{"compound": "Cs2PdF6", "space_group": "P-3m1", "method": "DFT (PBEsol)", "ΔHf [eV/atom]": -2.2}
{"compound": "AlInGa4P2Sb4", "space_group": "Cm", "method": "optB88-vdW", "remark": "doubtful: it includes the strain energy of another functional's geometry", "ΔHf [eV/atom]": -0.1}
{"compound": "ordered Cs0.75Rb0.25I", "space_group": "Cmmm", "method": "DFT-LDA", "remark": "doubtful: it includes the strain energy of another functional's geometry", "ΔHf [eV/atom]": -1.8}
{"compound": "MnCu5", "space_group": "Cmmm", "method": "MACE-MPA-0 (machine-learned potential)", "ΔHf [eV/atom]": 0.0}
{"compound": "Bi4AsPSe3S", "space_group": "Cm", "method": "SOGGA11", "ΔHf [eV/atom]": -0.1}
{"compound": "Ca2CN2O", "space_group": "R-3m", "method": "DFT (PBEsol)", "ΔHf [eV/atom]": -1.6}
{"compound": "VNO2F6", "space_group": "Cmmm", "method": "optPBE-vdW", "ΔHf [eV/atom]": -2.0}
{"compound": "ordered Hf0.5Ti0.5S3", "space_group": "Pm", "method": "DFT-LDA", "remark": "doubtful: it includes the strain energy of another functional's geometry", "ΔHf [eV/atom]": -1.3}